| Formula | Space group | Theory | Remark | Result |
|---|---|---|---|---|
| Sc3NbFe4Co2Be2 | Cm | BEEF-vdW | - | maximum magnetic moment on an individual atom 1.88 μB; net magnetization 0.00 T; magnitude of the spin polarisation of the Fermi-level density of states 10 %; ferromagnetic stabilization energy relative to the lowest competing magnetic order -8 meV per magnetic atom |
| cubic Laves phase NbCo2 | - | r2SCAN+rVV10 | - | maximum magnetic moment on an individual atom 1.59 μB; net magnetization 1.00 T; magnitude of the spin polarisation of the Fermi-level density of states 7 %; ferromagnetic stabilization energy relative to the lowest competing magnetic order 66 meV per magnetic atom |
| Mg3Ni2Fe7O15F | R3m | r²SCAN | the magnetic order is undecided | maximum magnetic moment on an individual atom 3.89 μB; net magnetization 0.59 T; ferromagnetic stabilization energy relative to the lowest competing magnetic order -124 meV per magnetic atom |
| MnRh3Sb4 | P-31m | r2SCAN+rVV10 | - | maximum magnetic moment on an individual atom 3.74 μB; net magnetization 0.26 T; magnitude of the spin polarisation of the Fermi-level density of states 20 %; ferromagnetic stabilization energy relative to the lowest competing magnetic order 18 meV per magnetic atom |